Cr3Si-type Nb3Sb, (221)-oriented surface; DFT (r2SCAN); work function: 3.82 eV
ScNi4Zn intermetallic (space group F-43m), (100)-oriented surface, no spin; DFT (r2SCAN); work function: 4.61 eV
Cu4Au3Al intermetallic (space group Immm), (011)-oriented surface; DFT (r2SCAN); work function: 4.64 eV
Ti3Bi2 intermetallic (space group R-3m), (02-21)-oriented surface; DFT (r2SCAN); work function: 4.19 eV
hafnium nickel germanide HfNi3Ge2 (space group C2/m), (001)-oriented surface; DFT (r2SCAN); work function: 4.64 eV
tin telluride Sn5Te7 (space group C2/m), (101)-oriented surface; DFT (PBEsol); work function: 4.92 eV
Zr2PdSb3 (space group P-4m2), (001) surface; DFT (r2SCAN); work function: 4.86 eV
CoSb2-type iridium pernitride, (100)-oriented surface; DFT (r2SCAN); work function: 4.87 eV
Nb5Ge3C (space group P63/mcm), (10-10)-oriented surface; DFT (r2SCAN); work function: 4.68 eV
cubic antiperovskite La3AlN, (211)-oriented surface; DFT (r2SCAN); work function: 2.52 eV
hafnium titanium aluminum nitride HfTi2AlN (space group Cmcm), (011)-oriented surface; DFT (r2SCAN); work function: 3.75 eV
ordered Hf0.75Zr0.25N (space group P63/mmc), (10-12)-oriented surface; DFT (r2SCAN); work function: 2.72 eV